With rev-vdW-DF2//r2SCAN+rVV10, we obtain for GaN(0001) with a mixed termination of 75% Ga–NH2 and 25% Ga–NH3, after Cl replaces 2.9 × 10¹⁴ NH2 per cm² (1.05 nm² supercell) (remark: the polar slab has an unscreened field) a shift of the vacuum level from the unmodified surface, relative to the potential deep in the slab of 0.68 eV.